{"formula": "TlPb6NiSbSi6O21", "sg": "R-3", "xc": "r2SCAN", "formation energy [eV atom⁻¹]": -2.14}
{"formula": "TlCu2SbS4", "sg": "Ama2", "xc": "HSE06", "formation energy [eV atom⁻¹]": -0.30}
{"formula": "HfSnO4", "sg": "P2_1/c", "xc": "r2SCAN", "formation energy [eV atom⁻¹]": -2.81}
{"formula": "YAgS2", "sg": "P-3m1", "xc": "r2SCAN+rVV10", "formation energy [eV atom⁻¹]": -1.53}
{"formula": "SrCa2Pt2Zn2P4", "sg": "P-3m1", "xc": "r2SCAN", "formation energy [eV atom⁻¹]": -1.06}
{"formula": "TlBaNbO4", "sg": "P2_12_12_1", "xc": "r2SCAN", "formation energy [eV atom⁻¹]": -2.62}
{"formula": "Y3SbTe2", "sg": "P-3m1", "xc": "r2SCAN+rVV10", "formation energy [eV atom⁻¹]": -1.52}
{"formula": "GaSBr", "sg": "P3m1", "xc": "HSE06+D3", "formation energy [eV atom⁻¹]": -0.85}
{"formula": "YCBr", "sg": "C2/m", "xc": "r2SCAN+D4", "formation energy [eV atom⁻¹]": -1.24}
{"formula": "Hf3ZrO8", "sg": "Pnnn", "xc": "r2SCAN", "formation energy [eV atom⁻¹]": -3.74}
{"formula": "Pb4Zr3TiO12", "sg": "Pm", "xc": "r2SCANh", "formation energy [eV atom⁻¹]": -2.67}
{"formula": "LiLuMg2Cd4Te8", "sg": "P-3m1", "xc": "r2SCAN+rVV10", "formation energy [eV atom⁻¹]": -0.84}
{"formula": "Al3Ti2SbSiO13", "sg": "P3", "xc": "r2SCAN", "formation energy [eV atom⁻¹]": -2.90}
{"formula": "YBeSi", "sg": "P-6m2", "xc": "r2SCAN", "formation energy [eV atom⁻¹]": -0.71}
{"formula": "SrAu2Ge2", "sg": "I4/mmm", "xc": "r2SCAN", "formation energy [eV atom⁻¹]": -0.51}
{"formula": "NaSr4Sc2B8O18ICl2", "sg": "P4_2nm", "xc": "r2SCAN", "formation energy [eV atom⁻¹]": -2.88}
{"formula": "Li2MgSc4Ge2Si6O24", "sg": "P-1", "xc": "r2SCAN", "formation energy [eV atom⁻¹]": -3.00}
{"formula": "Tb2ScSe3", "sg": "P-3m1", "xc": "r2SCAN", "formation energy [eV atom⁻¹]": -1.96}
{"formula": "Y6Bi5Te7", "sg": "C222", "xc": "r2SCAN+rVV10", "formation energy [eV atom⁻¹]": -1.25}
{"formula": "K2LiVSi2", "sg": "P-4m2", "xc": "LAK", "formation energy [eV atom⁻¹]": 0.09}
{"formula": "YScO2Se", "sg": "P3m1", "xc": "r2SCAN", "formation energy [eV atom⁻¹]": -3.28}
{"formula": "ZnTiMoO6", "sg": "R3", "xc": "r2SCANh", "formation energy [eV atom⁻¹]": -2.35}
{"formula": "D03 LaMg3", "xc": "r2SCAN", "formation energy [eV atom⁻¹]": -0.15, "experimental value": "formation enthalpy = -51.7 kJ/mol (DO3)"}
{"formula": "YCoC", "sg": "Cmcm", "case": "no spin", "xc": "r2SCAN", "formation energy [eV atom⁻¹]": -0.19}
{"formula": "Ge2B2As4O13", "sg": "Pba2", "xc": "HSE06", "formation energy [eV atom⁻¹]": -1.63}
{"formula": "BeWO4", "sg": "I-4", "xc": "r2SCAN+rVV10", "formation energy [eV atom⁻¹]": -2.47}
{"formula": "Sr3BiN", "sg": "P63/mmc", "xc": "r2SCAN+rVV10", "formation energy [eV atom⁻¹]": -1.11}
{"formula": "Ni3Ge2", "sg": "Cmcm", "xc": "r2SCAN", "formation energy [eV atom⁻¹]": -0.25}
{"formula": "YSc2Al9", "sg": "Cmmm", "xc": "r2SCAN", "formation energy [eV atom⁻¹]": -0.46}
{"formula": "KAgAu", "sg": "Cmcm", "xc": "r2SCAN+rVV10", "formation energy [eV atom⁻¹]": -0.12}
{"formula": "In4Se3", "sg": "Pmma", "xc": "r2SCAN", "formation energy [eV atom⁻¹]": -0.39}
{"formula": "Mg2ZrN2", "sg": "P-3m1", "xc": "r2SCAN+rVV10", "formation energy [eV atom⁻¹]": -1.24}